compound	symmetry	system	method	result
Sb8Se3	C2/m	neutral Sb vacancy (site 3 of 4), 44-atom cell	r²SCAN+rVV10	density of electronic states g(E) within roughly 0.4 eV on either side of the Fermi level 0.220 states/eV per atom
Ti2Ta5	I4/mmm	-	vdW-DF2	density of electronic states g(E) within roughly 0.4 eV on either side of the Fermi level 1.593 states/eV per atom
NiAl2O4	Fd-3m	Sn substituting for Al, 1 in 16	LDA	density of electronic states g(E) within roughly 0.4 eV on either side of the Fermi level 0.464 states/eV per atom; spin polarization near the Fermi level -99.64 %; cell spin magnetic moment 15 μ_B; max. atomic spin moment m_s 1.545 μ_B
Ni₉Si₂Sb	P4/mmm, No. 123	-	LDA	density of electronic states g(E) within roughly 0.4 eV on either side of the Fermi level 0.570 states/eV per atom
Sc4O	Pm-3m	W substituting for Sc (12-fold site), 1 in 32	HSE03	density of electronic states g(E) within roughly 0.4 eV on either side of the Fermi level 1.162 states/eV per atom
Au-Ag-Zn compound Au₃Ag₂Zn₂	C2/m, No. 12	aluminum on the zinc site, on 1 of 8 sublattice sites	HSE06	density of electronic states g(E) within roughly 0.4 eV on either side of the Fermi level 0.213 states/eV per atom
orthorhombic MnNiGe	-	neutral vacancy on the manganese sublattice, 24 atoms/cell	r²SCAN+rVV10	density of electronic states g(E) within roughly 0.4 eV on either side of the Fermi level 0.506 states/eV per atom; spin polarization near the Fermi level -23.28 %; cell spin magnetic moment 23.79 μ_B; max. atomic spin moment m_s 3.718 μ_B
ZrTi2PdO	I4/mcm	-	HSE06	density of electronic states g(E) within roughly 0.4 eV on either side of the Fermi level 0.602 states/eV per atom